First-principles data

Within r2SCAN+rVV10, the (0001) surface of PrNHCl [P63mc] (remark: may be polar) is found to have a surface energy γ of 0.86 J/m^2.
Nd3 Ni1 Te1 [P2₁/m] was studied in r2SCAN, where its avg. imaginary dielectric constant from band-to-band transitions (800–2500 nm) equals 32.8, its average C_abs/V of a small sphere in water (λ = 700–1350 nm) equals 6.4 μm² per μm³ and its average C_abs/V of a small sphere in water (λ = 400–700 nm) equals 22.3 μm² per μm³.
Within r2SCAN, Heusler Co₂NbSn is found to have a max. atomic moment of 1.45 μ_B, a magnetization of 0.60 T, an absolute value of the spin polarization at EF of 93 % and an E(lowest non-FM order) − E(FM) of 85 meV per magnetic atom. As measured, it has a saturation moment per atom of 0.13 μB (L2_1).
La3 Pt2 [R3̄] was studied in r2SCAN, where its shear modulus equals 12 GPa and its Young's modulus equals 35 GPa.
ScCu2 [Imma] was studied in isotropic Eliashberg theory in r2SCAN, where its Tc (iso. Eliashberg, r2SCAN, incl. any SOC correction) equals 1.3 K.
Within r2SCAN, In1 Ti2 Zn1 [P4/mmm] is found to have a cell volume per atom of 17.4 Å^3/atom.
Within Boltzmann equation in the hybrid HSE06, CrP2O7 [P21] (temperature: 300) is found to have an average fractional linewidth Γ/ω at T = 300 K from the HSE06 phonon BTE of 1.49 % and a relative coherence contribution to the lattice thermal conductivity at 300 K (BTE, HSE06) of 7.02 %.
Ga1 Pr2 [Pnma] was studied in r2SCAN+rVV10, where its shear modulus equals 19 GPa and its Young's modulus equals 50 GPa.
Al4 Ga4 Mn4 Y1 [I4/mmm] was studied in r2SCAN, where its cell volume per atom equals 15.7 Å^3/atom.
Within r2SCAN, the (010) surface plane of Be1 Li2 S4 Si1 [Pc] is found to have a surface energy γ of 0.34 J/m^2.
HfW3N4 [Pm-3m] was studied in r2SCAN, where its cell volume per atom equals 10.5 Å^3/atom.
The (111) surface of Sr2Au5Zn5 [Cmmm] was studied in r2SCAN, where its surface energy γ equals 0.84 J/m^2.
Ca2 Nb1 O4 [Pbam] was studied in r2SCAN, where its formation energy equals -3.08 eV per atom.
Within r2SCAN, LiYTe2 [R-3m] is found to have a magnetic moment per atom of 0.00 Bohr magnetons per atom.
Within G0W0 from r2SCAN, HfZrPt6 [P4/mmm] is found to have a τe at 2 eV (G₀W₀) of 12.0 fs, a G0W0 electron inelastic scattering length at 2 eV of 5.2 nm, a G0W0 electron inelastic scattering length at 5 eV of 0.9 nm, a hot-hole lifetime at 2 eV (G0W0) of 27.7 fs and a hole λ_inel (2 eV, G₀W₀) of 13.4 nm.
B2 Co1 O6 Sn1 [R3̄] was studied in r2SCAN+U, where its volumetric mass density equals 5.08 g cm⁻³ and its decomposition energy (negative if stable) equals -5 meV/atom.
Within r2SCAN, BaAu2 [P6/mmm] is found to have a volumetric mass density of 10.36 g cm⁻³, a decomposition energy (negative if stable) of -63 meV/atom, a cohesive energy of 3.78 eV per atom and an electronic density of states at the Fermi level N(EF) of 0.29 per eV per atom.
Within HSE06, Ga1 O4 Sb1 [Cmmm] is found to have a calculated smallest valence-to-conduction band separation at the same k-point of 3.16 eV, a volumetric mass density of 6.58 g cm⁻³ and a decomposition energy (negative if stable) of -99 meV/atom. As measured, Ga1 O4 Sb1 (tetragonal, P42/mnm) has a density of 6.54 g/cm³ (powder, experimental density).
Within Boltzmann equation in r2SCAN, with Sc's mass set to 175, Al1 O6 Sc3 [R3̄] (temperature: 300, mass of: Sc, mass: 175.0) is found to have a share of κ_lat due to interband phonon tunnelling at 300 K (r2SCAN, Boltzmann equation, mass substitution on one element) of 3.84 %, a relative weight of four-phonon processes in the scattering of heat-conducting phonons at 300 K after changing the mass of one atomic species (r2SCAN Boltzmann transport) of 2.4 %, a mean free path above which phonons carry half of the heat at 300 K (Boltzmann transport equation, r²SCAN, altered mass for one element) of 121.0 nm, an a-axis lattice thermal conductivity κ_lat at 300 K with mass substitution on one element (r2SCAN, phonon BTE) of 14.07 W m⁻¹ K⁻¹, a b-axis lattice thermal conductivity at 300 K (BTE, r2SCAN) with the atomic mass of one element changed of 14.07 W m⁻¹ K⁻¹ and a c-axis lattice thermal conductivity at 300 K from the Boltzmann transport equation in r2SCAN with the atomic mass of one element altered of 12.14 W m⁻¹ K⁻¹.
Within r2SCAN+rVV10, Hf1 Ta2 Te6 [C2/m] (remark: the magnetic order is undecided) is found to have a magnetic moment per atom of 0.07 Bohr magnetons per atom.
Within r2SCAN, the (112) surface plane of Ce11 O20 [P1̄] is found to have a surface energy γ of 0.81 J/m^2.
Within r2SCAN, averaged at 300 K, over all directions, Ba1 O9 Te4 [C2/c] is found to have an average hole effective mass of 2.87 m₀.
Within PBEsol, Y4Ga2O [P21/m] is found to have a cell volume per atom of 23.6 Å^3/atom.
Nb1 O8 Rb3 [I4̄2m] was studied in r2SCANh, where its cell volume per atom equals 16.7 Å^3/atom.